Sn2Ni3Cu3 (Fmmm), +3% biaxial (100) strain at constant perpendicular cell length
functional: PET-OMat-S (machine-learned potential)
remark: without LO-TO splitting
highest zone-center phonon frequency: 212 cm⁻¹

Ti2SiC (P4/mmm), [100] axis strained uniaxially by +0.5%
functional: HSE06
remark: without LO-TO splitting
highest zone-center phonon frequency: 556 cm⁻¹